crystal & symmetry & functional & average volume per atom [Å^3/atom] \\
\hline
tetragonal intermetallic TiNi₄Al₅ & P4/mmm & GGA-PBEsol & 12.5 \\
GaAl5P5As & P3m1 & GGA-PBEsol & 20.8 \\